Computed values

When a neutral aluminum-on-platinum antisite defect in Al₄NiPtCo₂ [R3̄m] (32-atom cell) is calculated with DFT-PBEsol (remark: doubtful), the total spin moment ms of the cell is 1.434 Bohr magnetons. When Pb substituting for Na in CsKNa2Te2 [C2/m] (1 in 8) is calculated with DFT (r2SCAN), the total spin moment ms of the cell is 0.999 Bohr magnetons and the max. atomic spin moment ms is 0.281 Bohr magnetons.